DFT results

Cd4O9Ta2 (space group P-3c1) was studied in r²SCAN, where its density ρ equals 8.13 g cm⁻³, its energy above the convex hull of competing phases equals 8 meV atom⁻¹ and its cohesive energy of the solid equals 5.21 eV atom⁻¹. Within r²SCAN, Cl3CuRb2 (space group Pnma) is found to have a density ρ of 3.30 g cm⁻³, an energy above the convex hull of competing phases of 2 meV atom⁻¹ and a cohesive energy of the solid of 3.24 eV atom⁻¹. Within r²SCAN, IrLa2 (space group R-3m) is found to have a density ρ of 7.90 g cm⁻³, an energy above the convex hull of competing phases of -19 meV atom⁻¹ and a DOS at E_F of 0.93 per eV per atom. TaWCN (space group Cm) was studied in r²SCAN, where its density ρ equals 15.25 g cm⁻³, its energy above the convex hull of competing phases equals 88 meV atom⁻¹, its cohesive energy of the solid equals 7.76 eV atom⁻¹ and its DOS at E_F equals 0.08 per eV per atom.